Calculated properties

compound, space group, system, theory, remark, result, lab value
rocksalt SnAs, Fm3̄m, "(001) surface plane, 14.3 Å film", PBEsol, -, work function Φ 4.26 eV, -
InAl₃N₄, P3m1, "(112̄0) surface plane, 8.0 Å film", HSE06@PBE, -, conduction band minimum below the vacuum level 3.62 eV, -
antifluorite Be₂B, -, "neutral interstitial N atom (Nᵢ), 48-atom cell, Be-rich", PBE, doubtful, E_f -1.95 eV, -
MgO, Fm3̄m, "(001) surface plane, 17.0 Å film", PET-OMAD-S (machine-learned potential), -, surface energy σ 0.96 J/m^2, "surface energy = 1.2 J/m² ((001) face, extrapolated to 0 K, cleavage or contact angle)"